Computed values

r2SCAN+rVV10 predicts that a polar o-phase (Pca21) ZrO2 (001) film with 6 layers of metal ions and vacuum on both sides (Ce-doped in the outermost cation plane of the negative polar face, 1 Zr replaced per 1×2 cell of 53 Å², 2 H⁺ per cell added to that face and 2 OH⁻ to the positive face, polar axis c) (remark: not checked against measurements) has a mean CN_eff(Ce) of 5.6, an average bond length d_avg at the Ce site of 2.269 Å, an average net Bader charge per Ce atom of 2.37 e and an average change in host bond vectors far from the dopant sites of 0.01 Å.